Simulation summary

BiSb<sub>3</sub>S<sub>6</sub>, two-dimensional (2D) nanosheet, uniaxially strained in-plane by +1%, normal to a shortest lattice vector; DFT-PBE (remark: doubtful); CBM depth below vacuum 3.85 eV
GaSe, sheet, -1% biaxial strain in its plane; revPBE; CBM depth below vacuum 3.26 eV
BiSbS<sub>3</sub>, two-dimensional (2D) nanosheet; DFT-PBE (remark: doubtful); CBM depth below vacuum 5.28 eV
BiTeI, two-dimensional (2D) nanosheet; DFT-PBEsol (remark: doubtful); CBM depth below vacuum 4.07 eV
YCl<sub>3</sub>, two-dimensional (2D) nanosheet; rSCAN; CBM depth below vacuum 3.13 eV
PbO, two-dimensional (2D) nanosheet; DFT-PBE; CBM depth below vacuum 1.96 eV
Ba2SnGeS4, sheet; DFT-PBE (remark: doubtful); CBM depth below vacuum 2.20 eV
GeS, sheet; DFT-PBE; CBM depth below vacuum 3.22 eV
AuCl, sheet, +1% biaxial strain in its plane; hybrid DFT (HSE06); CBM depth below vacuum 3.06 eV
ordered W<sub>0.5</sub>Mo<sub>0.5</sub>Se<sub>2</sub>, two-dimensional (2D) nanosheet, +3% in-plane biaxial strain; DFT-PBEsol; CBM depth below vacuum 4.09 eV
GeBi<sub>2</sub>Te<sub>4</sub>, two-dimensional (2D) nanosheet, +1.6% in-plane biaxial strain; DFT-PBEsol (remark: doubtful); CBM depth below vacuum 5.09 eV
ordered GeTe<sub>0.5</sub>Se<sub>0.5</sub>, two-dimensional (2D) nanosheet; HSE06@PBE; CBM depth below vacuum 3.30 eV
InBi<sub>2</sub>SbTe<sub>6</sub>, two-dimensional (2D) nanosheet, +2% in-plane biaxial strain; hybrid DFT (HSE06) (remark: doubtful); CBM depth below vacuum 4.56 eV
MoS<sub>2</sub>, two-dimensional (2D) nanosheet, uniaxially strained in-plane by +1.6%, normal to a shortest lattice vector; DFT-PBEsol; CBM depth below vacuum 4.23 eV
PtS<sub>2</sub>, two-dimensional (2D) nanosheet; HSE06@PBE; CBM depth below vacuum 4.43 eV
InSe, two-dimensional (2D) nanosheet; hybrid DFT (HSE06); CBM depth below vacuum 3.91 eV